{"formula": "an antiparallel bilayer of H-WTe2 on GaS in AbbA CbC stacking", "case": "sites lettered from the bottom, anions in capitals, strained to a common lattice", "xc": "HSE06-D3(BJ) on r2SCAN+rVV10 geometries", "remark": "not checked against measurements; sensitive to the layer spacing, which this method didn't relax", "stacking energy relative to AbbA BaB [meV per unit cell]": 18.38}